r2SCAN meta-GGA predicts that a 2D slab of GeSb2Te4 (-1% uniaxial strain along the shortest lattice vector) has a mean electron effective mass of 0.19 electron masses.
rev-vdW-DF2 gives ZrSn2S4Se2 [#12] (remark: doubtful: the gap is so narrow that the bands may be inverted) a mean electron effective mass of 0.80 electron masses.
LMBJ gives ordered ZnS0.25Se0.75 [#38] (uniaxial strain ε = -0.5% along [010]) a mean electron effective mass of 0.21 electron masses.
r2SCAN+D3(BJ) predicts that C2H4N2S2 [#14] (external pressure of 1 GPa) has a mean electron effective mass of 1.41 electron masses.
TASK predicts that C5H8O3 [C2/c] has a mean electron effective mass of 3.45 electron masses.
vdW-DF-C09 gives ScSn2TaO6 [#225] a mean electron effective mass of 0.25 electron masses.
r2SCAN meta-GGA gives Cs3KRb2O6 [#44] a mean electron effective mass of 0.62 electron masses.
AM05 gives LiLuO2 [#141] (biaxially strained by +1.5% in the (110) plane) a mean electron effective mass of 0.42 electron masses.
DFT (PBEsol) predicts that NaBa2O6At [#225] has a mean electron effective mass of 0.43 electron masses.
N12 predicts that CClN [#107] (remark: doubtful) has a mean electron effective mass of 1.14 electron masses.
WC predicts that A-La2O3 (shear strain of +1.2% between the [0001] and [1-100] directions) (remark: doubtful) has a mean electron effective mass of 1.37 electron masses.
mTASK gives vacancy-ordered double perovskite Rb2SeBr6 [#225] (external pressure of 8 GPa) a mean electron effective mass of 0.28 electron masses.